Calculated properties

PBE run on tetragonal Ti2Pt2SiGe (space group #115) finished: mean atomic volume = 17.5 Å³ per atom
r2SCAN run on hexagonal NbMoSe4 (space group #187) finished: density of states within about 0.4 eV of the Fermi energy = 0.377 states/eV per atom
optB88-vdW run on Al2SeS (space group R3m), sheet, 2 layers (remark: doubtful) finished: ionization potential = 5.98 eV
PBE+D3(BJ) run on rhombohedral Zn2SnGeS6 (space group #146) finished: mean atomic volume = 19.0 Å³ per atom
SCAN run on monoclinic BaSrTiPbO6 (space group #8) finished: theoretical band gap = 1.97 eV
MS2 run on stishovite (SiO2) (space group P42/mnm), P substituting for O, 1 in 16 finished: cell spin magnetic moment = 1 μB, highest spin magnetic moment among all atomic sites = 0.418 μB
HSE06 run on AgInCl4 (space group C2/m), sheet, 1 layer finished: theoretical minimum direct energy gap = 3.513 eV
PBEsol run on monoclinic KO3Cl(010) (space group #11), 16.8 Å film finished: ionization potential = 6.70 eV
r2SCAN+D3(BJ) run on MgZnO2 (space group Pmn21), (100) surface, 9.8 Å film finished: electron affinity χ = 3.32 eV
PBEsol run on monoclinic In3AlGa2P3As3(010) (space group #8), 12.2 Å film finished: surface energy per unit area = 0.54 J/m^2
PBE run on HfO2 (space group P42/nmc), (100) surface, 3.6 Å film finished: electron affinity χ = 2.17 eV [lab value: HfO2 (phase not stated): electron affinity = 2.7 eV]
PBEsol run on Ga4AlP4As (space group Imm2), (100) surface, 3.9 Å film finished: surface energy per unit area = 0.69 J/m^2
PET-OMAD-S (machine-learned potential) run on monoclinic ordered Sc0.6In0.4N(100) (space group #12), 14.0 Å film finished: surface energy per unit area = 2.85 J/m^2
PBE run on rock-salt tantalum carbide(110) (space group #225), 9.5 Å film finished: surface energy per unit area = 3.17 J/m^2 [lab value: TaC (phase not stated): mean surface energy = 1.29 J/m² (1373 K)]
LDA run on BiSb5Te6 (space group P3m1), Pb substituting for Sb (site 3 of 5), 1 in 15 (remark: doubtful: it includes the strain energy of another functional's geometry) finished: substitution energy E_sub = -0.24 eV
PBEsol run on rhombohedral ordered PbS0.8Se0.2(11-20) (space group #166), 4.2 Å film finished: mean distance to the closest neighbouring atom = 2.711 angstrom, slab thickness between the outermost nuclei = 2.048 angstrom, smallest interatomic separation = 2.695 angstrom
r2SCAN run on trigonal PdCo2Si6(10-10) (space group #164), 9.8 Å film finished: theoretical band gap = 0.00 eV
PBE run on SnSi4C5 (space group P3m1), Ge substituting for Si (site 3 of 4), 1 in 12 finished: theoretical largest energy gap near the Fermi level = 0.892 eV, theoretical gap between the highest occupied and lowest unoccupied levels = 0.892 eV
HSE03 run on rhombohedral ordered Cd0.5Zn0.5S (space group #160) finished: theoretical band gap = 2.17 eV
LDA run on Cd7S5Te2 (space group Cm) finished: cell parameter a = 7.260 angstrom, unit cell dimension b = 4.192 angstrom, lattice constant c = 24.24 angstrom
PBEsol run on orthorhombic ordered Cd0.5Zn0.5O (space group #25), neutral Zn vacancy defect (Vac_Zn), under +1% of biaxial strain in the (100) plane (on the ordered crystal's own axes), 32-atom cell, from the pure elements (remark: doubtful: it includes the strain energy of another functional's geometry) finished: E_f = 5.37 eV
r2SCAN run on tetragonal manganese disilicide (MnSi2) (space group #140) finished: density of states within about 0.2 eV of the Fermi energy = 0.524 states/eV per atom
BLYP run on Mo2SSe3 (space group P-6m2), neutral Se vacancy (site 1 of 3), 36-atom cell, from the pure elements (remark: doubtful: it includes the strain energy of another functional's geometry) finished: E_f = 1.79 eV
SevenNet-0 (machine-learned potential) run on triclinic ScInSiGeO7 (space group #1), substitutional F on the O site (F_O) (site 2 of 7), 1 in 21 finished: substitution energy E_sub = -0.12 eV
LDA run on trigonal Si3Ge2Sn(11-20) (space group #156), 8.1 Å film, hydrogen-capped (remark: doubtful: it includes the strain energy of another functional's geometry) finished: γ (relative to bulk and molecular H2) = 0.053 J/m^2
PBE run on C40 tantalum digermanide(0001), 9.0 Å film (remark: doubtful: it includes the strain energy of another functional's geometry) finished: surface energy per unit area = 1.69 J/m^2
PBE run on tetragonal hafnium germanate (HfGeO4) (space group #88), substitutional Nb on the Ge site (Nb_Ge), 1 in 4 finished: cell parameter a = 4.963 angstrom, lattice constant c = 10.59 angstrom, mean dopant-site bond length (CN = 4) = 1.951 angstrom, relative change in mean atomic volume = 2.081 %
PBEsol run on rhombohedral InGa2AlP4 (space group #160), neutral Al interstitial (Al_i), 32-atom cell finished: maximum change in position of a host atom = 2.505 angstrom
PBE run on orthorhombic InGaAlP3(010) (space group #44), 8.0 Å film finished: electron affinity χ = 4.09 eV
HSE06@PBE run on indium arsenide (InAs), slab cut parallel to the (110) plane, about 13 Å thick, with Sb for the outermost As finished: theoretical band gap = 0.69 eV
PBE run on tetragonal Ti5Te4(001) (space group #87), 3.7 Å film finished: surface energy per unit area = 0.94 J/m^2
PBEsol run on orthorhombic CoPdGe2(100) (space group #31), 5.1 Å film finished: work function = 4.64 eV